First-principles data

Within r2SCAN meta-GGA, wurtzite-type AlN with Sc substituting 50% of the cations in c-axis-oriented columns (zero stress, Al$_{24}$Sc$_{24}$N$_{48}$ supercell, homogeneous polarization switching via the layered hexagonal phase) (remark: the same calculation in r2SCAN+rVV10 missed its lab check; real films switch at far lower fields) is found to have an E$_c$ (intrinsic, max. path slope, forward) of 8.0 MV/cm and an intrinsic switching field from the maximum slope of the energy path, backward of 8.0 MV/cm.
the bond scission of adsorbed SiBr$_2$CH$_3$ that gives CH$_3$* and SiBr$_2$* on Si-terminated WSi$_2$(112) with the tetragonal crystal structure was studied in optB88-vdW//rev-vdW-DF2 (remark: the same calculation in rev-vdW-DF2 missed its lab check; only an estimate, as no saddle converged), where its reaction barrier measured from the adsorbed reactant equals 1.13 eV.
Within r2SCAN meta-GGA, an In atom (neighbours O at 2.07, 2.09, 2.15, 2.25, 2.40 and 2.47 Å; nearest metal Zn at 3.03 Å; 4.48 Å from the defect) at an O vacancy (charge +1; the missing O was bonded to 3 In and 1 Zn; nearest metals In at 1.4 Å, In at 2.5 Å, In at 2.6 Å, Zn at 2.6 Å and Zn at 3.6 Å) in amorphous In-Ga-Zn oxide (In:Ga:Zn = 2:1:1) (remark: not checked against measurements; a learned potential made the glass; it may ionize in a larger cell; this method's Ga and In couplings were 30 to 70% too small in two measured radicals; the isotropic part lacks core polarization; this form is never the stable one in HSE06) is found to have an isotropic hyperfine interaction with the indium-115 nucleus of 178 MHz, a smallest-magnitude principal value of the ¹¹⁵In hyperfine tensor of 174 MHz, an intermediate-magnitude principal value of the ¹¹⁵In hyperfine tensor of 175 MHz and a largest-magnitude principal value of the ¹¹⁵In hyperfine tensor of 186 MHz.
the reactant complex of the gas-phase reaction Si(OCH3)3(CH2CH2CH3) + SiH3NHSiH3 → Si(OCH3)2(N(SiH3)2)(CH2CH2CH3) + CH3OH (singlet; second reactant: a molecular model of an imide bridge; surface modeled: silicon nitride) was studied in ωB97X-D3(BJ), where its Si-O bond length (bond that breaks during the reaction) equals 1.65 Å, its Mayer bond order of the Si–O bond broken in the reaction equals 1.12, its H-N bond length (bond that breaks during the reaction) equals 1.02 Å, its Mayer bond order of the H–N bond broken in the reaction equals 0.89, its Si-N bond distance (bond that forms during the reaction) equals 3.78 Å and its Mayer bond order of the new Si–N bond made by the reaction equals 0.00.
Within r2SCAN+rVV10, antipolar orthorhombic (Pbca) ZrO2 with Y on 6.25% of the cation sites and compensating vacancies on 1.56% of the O sites (clamped to the polar phase's (001) plane at -1% biaxial strain, in its own lowest orientation, one quasi-random Zr30Y2O63 cell) is found to have an effective coordination of Y atoms of 6.4, an average bond distance of Y to its bonded neighbors of 2.252 Å, an effective coordination of Zr atoms of 6.7, an average bond distance of Zr to its bonded neighbors of 2.142 Å, an effective coordination of O atoms of 3.4 and an average bond distance of O to its bonded neighbors of 2.144 Å.
Within RPBE on r2SCAN geometries, Ru substituting for Ta in amorphous TaB$_2$ (arithmetic mean over sites) (remark: not checked against measurements; a learned potential made the glass) is found to have a site-substitution energy against elemental bulk Ru and Ta of 1.22 eV.
Within r2SCAN+rVV10, polar orthorhombic (Pca21) ZrO$_2$ with Al on 6.25% of the cation sites and Ta on 6.25% of the cation sites (fully relaxed at zero stress, one Zr$_{28}$Al$_2$Ta$_2$O$_{64}$ special quasirandom structure, uniform switching path that exchanges the polar and spacer layers) (remark: this method missed its lab check; another path to the same state is lower; real films switch at far lower fields) is found to have an E$_c$ (intrinsic, max. path slope, forward) of 10.8 MV/cm and an intrinsic switching field from the maximum slope of the energy path, backward of 9.4 MV/cm.
Within r2SCAN meta-GGA, the intrinsic stacking fault on (111) in a random fcc Al0.917Ag0.083 alloy (without segregation) (remark: this method missed its lab check) is found to have a fault energy of 182 mJ/m².